Within PBE+D3, Ga substituting for Cd in CdZnTe2 (P-4m2) (1 in 8) (remark: doubtful) is found to have a cell spin magnetic moment of 0.491 μB and a largest atomic spin magnetic moment of 0.090 μB.